Simulation summary

Cu3TaSe3S in #160; r²SCAN+rVV10 (remark: doubtful: it includes the strain energy of another functional's geometry); energy of mixing from Cu3TaSe4 and Cu3TaS4 in the P-43m structure: -2.385 meV/atom